Na2TiTeO6 (space group R3), -0.8% biaxial strain in the (0001) plane / MACE-MPA-0 (machine-learned potential) / average volume per atom 12.8 Å^3/atom
In₃Ga₃Sb₂As₄ (space group Cm, #8) / DFT-r2SCAN / E_form -0.31 eV per atom
Heusler ScNi2Sn (space group Fm-3m) / DFT-PBEsol / electron-phonon coupling parameter 0.498 / mean free path le of conduction electrons at 300 K 3.398 nm
LaPdGeC (space group P4/nmm, #129) / rev-vdW-DF2 / E_form -0.42 eV per atom
In₂AlNSb₂ (space group I4̄m2, #119) / DFT-HSE06 (remark: without LO-TO splitting) / highest phonon wavenumber at q = 0 (without LO–TO splitting) 379 1/cm
Mg₂TiO₄ (space group P3̄m1, #164), +1.5% shear, axes [11̄00] and [0001] / rigid-ion Morse (force field) / strain energy 0.383 meV/atom / τ 0.698 GPa
Nb₅Zn (space group Cmmm, #65) / HSE03 / compression modulus 169 GPa
BaWSe₄ (space group I4₁/a, #88) / DFT-r2SCAN / calculated lowest direct bandgap 1.290 eV
ordered K₀.₅Li₀.₅CuBr₂ (space group I222, #23) / DFT (LDA) / CBM effective mass 0.51 m0
AgCuCdSnSeS₃ (space group P1, #1), biaxial ε∥ = -1.5%, (010) plane / PET-MAD-S 1.6 (machine-learned potential) / min. optical phonon freq. at Γ (imag. as negative) 35.38 1/cm
ordered Sn₀.₁₂₅Si₀.₈₇₅ (space group R3, #146), biaxial ε∥ = +3%, (0001) plane / MACE-MPA-0 (machine-learned potential) / average volume per atom 20.8 Å^3/atom
ZrGa₂ (space group P6/mmm, #191) / DFT-PBEsol / density of states within about 0.2 eV of the Fermi energy 0.185 states/eV per atom
SbAs3S2Se4 (space group Cm) / r2SCAN+rVV10+SOC / average volume per atom 24.5 Å^3/atom
Zr₄NiGe (space group I422, #97) / DFT-PBEsol / density of states within about 0.2 eV of the Fermi energy 1.145 states/eV per atom / isotropic shear modulus μ (Hill approximation) 30.56 GPa / E_VRH 84.76 GPa / elastic tensor component C11 180.3 GPa / elastic tensor component C12 97.11 GPa / elastic tensor component C13 116.1 GPa
ZrCoZn (space group Cmcm, #63), [001] axis strained uniaxially by -1.6% / MACE-MPA-0 (machine-learned potential) / strain energy 1.993 meV/atom / tension-positive uniaxial stress -2.617 GPa
Mg₃Cd₃Se₅Te (space group P3m1, #156) / DFT-PBEsol / average volume per atom 28.1 Å^3/atom
Ag₂CoBr₄ (space group I4̄2m, #121) / PBEsol+U (remark: doubtful) / CBM effective mass 6.92 m0
MoAs (space group P6̄m2, #187) / DFT-PBEsol / elastic tensor component C13 157.5 GPa / elastic tensor component C33 419.9 GPa / elastic tensor component C44 162.0 GPa / νH 0.260 / longitudinal acoustic velocity (polycrystalline average) 6.320 km/s / polycrystalline transverse sound velocity 3.602 km/s
Ti3S3Se2Te (space group R3), at 1.5 GPa / r2SCAN+D3(BJ) / density of states within about 0.2 eV of the Fermi energy 0.258 states/eV per atom
Ge₂N₂O (space group Cmc2₁, #36), [010] axis strained uniaxially by +3% / MACE-MPA-0 (machine-learned potential) / strain energy 4.213 meV/atom / tension-positive uniaxial stress 3.254 GPa
Ag₂ZnSiS₂TeSe (space group P1, #1) / DFT (LDA) (remark: doubtful: it includes the strain energy of another functional's geometry) / E_form -0.33 eV per atom
Mn4RhAu3 (space group I4/mmm) / AM05 (remark: not the ground state; doubtful: it includes the strain energy of another functional's geometry) / E_form 0.08 eV per atom
LiGaS2 (space group I-42d), on the lattice of LiAlS2 / DFT-PBEsol / static k value 7.8
ordered K₀.₅Na₀.₅CdBi (space group P4mm, #99) / r2SCAN+SOC / E_form -0.36 eV per atom
PbCdSe₂ (space group R3̄m, #166), [0001] axis strained uniaxially by -1% / DFT-r2SCAN (remark: without LO-TO splitting) / highest phonon wavenumber at q = 0 (without LO–TO splitting) 156 1/cm
Ti₃S₄Te₂ (space group P3m1, #156) / r2SCAN+D3(BJ) / E_form -1.34 eV per atom
BiSb₃Se₂Te₄ (space group R3m, #160) / r2SCAN+D3(BJ) (remark: doubtful: the gap is so narrow that the bands may be inverted) / hole effective mass mh* harmonically averaged over directions 0.115 m0
K3ClBr2 (space group P-3m1), at 1 GPa / DFT-HSE06 / calculated lowest direct bandgap 5.875 eV
Mg₂NiAg (space group Fm3̄m, #225), lattice fixed to that of Mg₂PtAg / DFT-HSE06 / calculated band gap 0.00 eV
Cs3SO4Br (space group P-43m) / HSE06+BSE / binding energy of the lowest Q = 0 exciton 1.276 eV / refractive index n at 589 nm with electron-hole interaction 1.635
AlPt (space group Pmma, #51) / HISS / average volume per atom 14.3 Å^3/atom
HfSnTe₄ (space group P3m1, #156) / HSE06+D3(BJ) / compression modulus 34 GPa